Simulation summary

| compound | symmetry | system | method | result |
|---|---|---|---|---|
| EuCu5 | P6/mmm, No. 191 | - | r2SCAN | D_calc 8.58 g/cm^3; E_hull (compound itself excluded from the hull) -40 meV per atom; cohesion energy 3.72 eV per atom; DOS at EF 0.55 per eV per atom |
| LaHgAlTe4 | I222 | - | r2SCAN | D_calc 6.41 g/cm^3; E_hull (compound itself excluded from the hull) 72 meV per atom; cohesion energy 3.31 eV per atom |
| Li2TiSiO5 | P4/nmm, No. 129 | - | r2SCAN | D_calc 3.11 g/cm^3; E_hull (compound itself excluded from the hull) -16 meV per atom; cohesion energy 5.92 eV per atom |
| WNiSi | Cmcm, No. 63 | ISPIN = 1 | r2SCAN | D_calc 12.36 g/cm^3; cohesion energy 6.18 eV per atom; DOS at EF 0.42 per eV per atom |